First-principles data

As1 O5 Sb1 [C2], (100) slab / HSE06, as a correction to r2SCAN+rVV10 / HSE06-calculated ionization energy (IE): 8.78 eV
lanthanum oxysulphate (La2O2(SO4)) [C2/c], (20-1) slab, against: GaN / HSE06, as a correction to r2SCAN (remark: about 0.7 eV more on a face of like energy) / HSE06-calculated ionization energy (IE): 7.29 eV / electron affinity χ calculated with HSE06: 0.41 eV
Al2 Ga2 Ge4 Se3 Te1 [P2/m], (001) slab / HSE06, as a correction to r2SCAN+rVV10 / HSE06-calculated ionization energy (IE): 4.91 eV / electron affinity χ calculated with HSE06: 3.61 eV
Bi1 Ca1 Cs4 Na3 Te3 [C2/m], (001) slab / HSE06, as a correction to r2SCAN+rVV10 / HSE06-calculated ionization energy (IE): 2.31 eV / EA (HSE06, most stable surface): 0.32 eV
WSiS4 [Pca21], (010) surface, against: water / HSE06, as a correction to r2SCAN+rVV10 / HSE06-calculated ionization energy (IE): 6.02 eV / electron affinity χ calculated with HSE06: 3.57 eV
Bi1 F8 In1 [P2_1/c], (100) slab / HSE06, as a correction to r2SCAN+rVV10 / HSE06-calculated ionization energy (IE): 12.22 eV / EA (HSE06, most stable surface): 7.31 eV
Ba2 Cd1 O3 [Immm], (110) slab / HSE06, as a correction to r2SCAN+rVV10 (remark: about 0.6 eV less on a face of like energy; the crystal distorts in a learned potential) / HSE06-calculated ionization energy (IE): 4.12 eV / EA (HSE06, most stable surface): 2.32 eV
niobium oxide trifluoride (NbOF3) [Cmcm], (100) slab / HSE06, with the vacuum from r2SCAN+rVV10 / HSE06-calculated ionization energy (IE): 10.82 eV / EA (HSE06, most stable surface): 6.77 eV
Cd1 Cu2 Ge1 S2 Se2 [C2], (100) slab / HSE06, as a correction to r2SCAN+rVV10 / HSE06-calculated ionization energy (IE): 5.35 eV / electron affinity χ calculated with HSE06: 4.11 eV
lithium hexachlorohafnate (Li2HfCl6) [P-31m], (0001) slab / HSE06, as a correction to r2SCAN+rVV10 / HSE06-calculated ionization energy (IE): 9.09 eV
Ba1 Cu1 O3 Sc1 Sr1 Te1 [P4/nmm], (001) slab / HSE06, as a correction to r2SCAN+rVV10 / HSE06-calculated ionization energy (IE): 2.18 eV / EA (HSE06, most stable surface): -0.19 eV
BaSi2O2N2 [Pbcn], (001) surface / HSE06, with the vacuum from r2SCAN / HSE06-calculated ionization energy (IE): 5.43 eV / electron affinity χ calculated with HSE06: 0.99 eV
Cs2 Cu1 F12 Pb4 Rb1 [C2/m], (20-1) slab / HSE06, as a correction to r2SCAN (remark: about 0.4 eV less on a face of like energy; a learned potential puts a cut that couldn't be used 0.18 J/m² lower) / HSE06-calculated ionization energy (IE): 5.56 eV / electron affinity χ calculated with HSE06: 1.63 eV
GeSi2O6 [Pnma], (100) surface, against: GaAs / HSE06, as a correction to r2SCAN / HSE06-calculated ionization energy (IE): 9.77 eV / electron affinity χ calculated with HSE06: 3.85 eV
Li2ZnO2 [P63/mmc], (0001) surface / HSE06, as a correction to r2SCAN+rVV10 (remark: from the mean of two faces 2.1 eV apart; the crystal distorts in a learned potential) / HSE06-calculated ionization energy (IE): 5.63 eV / electron affinity χ calculated with HSE06: 2.25 eV
α-lanthanum metaborate, (001) slab, against: Si / HSE06, as a correction to r2SCAN / HSE06-calculated ionization energy (IE): 7.74 eV / electron affinity χ calculated with HSE06: 0.34 eV